TlRhF$_6$ in R$\bar{3}$ was studied in PBEsol+DMFT, where its computed E$_{gap}$ equals 2.40 eV.